Crystal	Symmetry	System	Theory	Remark	Result
Si(100)-(2×1) passivated with one H per dimer atom (two per dimer)	-	etch step (*Si)2(*SiH)SiF + HCl(g) → (*Si)(*SiH)SiClF + *SiH (HCl breaking the Si-Si back bond), cell area 1.18 nm²	ωB97M-V//r²SCAN+rVV10 with a CCSD(T) cluster correction	not checked against measurements	adsorption energy before reaction (negative if bound) -0.28 eV; reaction energy from the separated reactants to the product -0.39 eV
Ge–Si bond cleavage in GeH3-SiH3 (a cluster model of SiGe) by HF in aqueous solution	-	direct mechanism with no adduct intermediate, 3 additional explicit waters, etchant concentration 1 mol/L	DLPNO-CCSD(T)/CBS//B3LYP-D4 plus ωB97M-V/SMD solvation	this method missed its lab check; the change with temperature is unreliable; ωB97M-V's barriers for Ge and SiGe are far above those from measured etch rates	log10 of the Eyring rate constant per bond (s⁻¹) at 80 °C and 1 M etchant -15.9
Ga DB backed by three N atoms near the interface of SiO2 with the polar faces of GaN	-	0.7 Å into the GaN from interface 1, the Ga face, (0001), of GaN against SiO2, total charge 0, reaction: Ga• + H2O → Ga-OH + H	HSE06	one path at one site in one model; the dangling bond's spin starts on another atom; the released atom ends up bonded, not free; more than one step, with one saddle converged; not checked against measurements	transition-state energy relative to the isolated neutral dangling bond and gas-phase H2O 0.65 eV
HfO2	Pca21	vacancy of O, charge +1, spin 1/2, on the O site with 3 Hf at a mean 2.10 Å, about C1 symmetry, nucleus: O with 4 Hf at 2.09 to 2.34 Å, 4.49 Å from the atom with the most spin	r²SCAN on HSE06 geometries	the electron may be partly the host's own; in a test radical the isotropic part was over 25% off the all-electron value	isotropic ¹⁷O hyperfine constant A_iso -15.7 MHz; ¹⁷O dipolar hyperfine coupling T (A∥ = a_iso + 2T) -4.42 MHz
vacuum-separated Hf0.5Zr0.5O2 (-111) slab containing 6 cation layers and constructed from the monoclinic structure (space group P21/c)	-	Hf and Zr in alternate planes, bare, doped with 1 La for Hf and 1 interstitial H per 44 Å² cell, dopants in the second cation layer	r²SCAN+rVV10	this method missed its lab check	energy change on moving La from the middle of the film to the given site (negative if favorable) 0.012 eV per La
bare Mo(110) versus bare amorphous HfO2	-	initial uptake of MoCl5 after the inhibitor aniline (100 Pa; a full layer wherever it stays), precursor at 10 Pa	transition-state theory on optB88-vdW//r²SCAN+rVV10 (no better than guessing on published processes)	r2SCAN+rVV10 missed its lab check on sticking probabilities; first steps on ideal surfaces, not a film's selectivity; one patch of a glass that a learned potential made; the limits are for a further step that takes 1 s or no time; this approach missed its lab check on selectivity; uptake on bare HfO2 may be too high	lower limit of log10 of the uptake rate on Mo(110) over that on bare HfO2 (400 °C) -1.4; upper limit of log10 of the uptake rate on Mo(110) over that on bare HfO2 (400 °C) 0.0
an isolated pair of neutral Mo and Hg atoms	-	lowest electronic state found, classical scattering by the repulsive part of the potential, Hg striking Mo at rest, by laboratory energy	scalar-relativistic r²SCAN	not checked against measurements	S_n at 309 eV 743 eV Å²; S_n at 927 eV 1430 eV Å²; S_n at 3091 eV 2770 eV Å²; S_n at 9272 eV 4650 eV Å²
pre-fluorinated wurtzite ZnO(10-10) (rearranged, F-bearing) that has lost 4.5 O/nm² and gained 2 F in place of each lost atom	-	cell area 1.34 nm²	r²SCAN+rVV10	a rebuilt layer, which a real surface needn't reach	Q_Bader (mean) of added F bound to 2 Zn -0.75 e; average F–Zn bond length of added F bonded to 2 Zn 1.925 Å
low-density amorphous structure of InGaZnO4 at 5.24 grams per cubic centimetre	-	O atom (bonded to 2 In and 1 Ga; 3.87 Å from the defect) at an O vacancy (charge +2; the missing O was bonded to 2 In and 2 Zn; nearest metals In at 2.4 Å, Zn at 2.4 Å, Zn at 2.5 Å, In at 2.7 Å and Ga at 3.4 Å)	HSE06 on r²SCAN geometries	such values missed their lab check; a learned potential made the glass	¹⁷O NMR quadrupolar coupling parameter C_Q 3.10 MHz
Cl-covered Au(111) (0.9 Cl atoms per nm² on the terrace)	-	etch step *Au + *Cl → AuCl(g) (the Au is an adatom, and takes Cl from the terrace), cell area 1.16 nm²	r²SCAN+rVV10	-	Au-Cl separation at the saddle point (bond formed in the reaction) 3.11 Å; Au–Cl separation at the saddle point (shortest of 3 bonds broken in the reaction) 2.78 Å; Au–Cl separation at the saddle point (longest of 3 bonds broken in the reaction) 5.08 Å; lower bound on the imaginary-mode wavenumber of the transition state 48 cm^-1
amorphous HfO2 between TiN(001) electrodes with 5.2 more O per nm²	-	Ti atom (bonded to 2 O at 1.91 to 1.94 Å and 5 N at 2.11 to 2.62 Å; 0.4 Å outside the electrode's outer plane) in a stack	LAK ΔSCF on r²SCAN geometries	atoms' shifts narrowly missed their lab check; one small model of the interface; the stack has a lower, rebuilt form	Ti 2p3/2 core-electron binding energy (CEBE) from the Fermi level, with one-line calibration to experiment 456.10 eV; Ti 2p BE shift vs. the electrode-interior average 1.18 eV
aluminium antimonide (AlSb)	-	arsenic substitutional on aluminum	DD-RSH-CAM	-	0–0 transition energy for electron capture starting from charge state +1 1.11 eV; relaxation energy for electron capture in charge state +1 0.13 eV; mean phonon energy E_ph for capture of an electron by the +1 charge state 29 meV; lower-bound Huang-Rhys factor for capture of an electron by the defect with charge +1 4.3; configuration-coordinate crossing-point barrier for electron capture by the +1 charge state 1.91 eV; peak photon energy emitted if electron capture by the +1 charge state is radiative 0.98 eV